DFT results

Ta2NbGe6 (#21)
functional: r2SCAN meta-GGA
N(EF) with SOC: 0.40 per eV per atom

BaPtSb (#187)
functional: r²SCAN+rVV10
N(EF) with SOC: 0.68 per eV per atom

Sr2Pt5Ge4 (#69)
functional: r2SCAN meta-GGA
N(EF) with SOC: 0.45 per eV per atom

PdAu3Bi4 (Pmm2)
functional: r2SCAN meta-GGA
N(EF) with SOC: 0.49 per eV per atom

Sr2Au2BiAs (#187)
functional: r²SCAN+rVV10
N(EF) with SOC: 0.09 per eV per atom

YNiCuSn (#216)
functional: r2SCAN meta-GGA
N(EF) with SOC: 0.39 per eV per atom

Pd4Pt4In (I4/mmm)
functional: r2SCAN meta-GGA
N(EF) with SOC: 0.94 per eV per atom

HfRh3Ga2 (#164)
functional: r2SCAN meta-GGA
N(EF) with SOC: 0.69 per eV per atom

Ti2VIr (#131)
functional: r2SCAN meta-GGA
N(EF) with SOC: 0.79 per eV per atom
atomization energy per atom with SOC: 5.68 eV per atom

Ti3Ta2Mo (P-1)
functional: r2SCAN meta-GGA
N(EF) with SOC: 1.28 per eV per atom

SrCa2YPt (#123)
functional: r2SCAN meta-GGA
N(EF) with SOC: 0.60 per eV per atom

TiV2Re3 (#123)
functional: r2SCAN meta-GGA
N(EF) with SOC: 0.48 per eV per atom

Fe3Ni4Pt4 (#71)
functional: r2SCAN meta-GGA
N(EF) with SOC: 0.75 per eV per atom
atomization energy per atom with SOC: 5.00 eV per atom

HfCr2CP (#63)
functional: r2SCAN meta-GGA
N(EF) with SOC: 0.42 per eV per atom
atomization energy per atom with SOC: 5.34 eV per atom

Ru2AuGa3 (#123)
functional: r2SCAN meta-GGA
N(EF) with SOC: 0.26 per eV per atom

Pt2Bi (C2/m)
functional: r2SCAN meta-GGA
N(EF) with SOC: 0.57 per eV per atom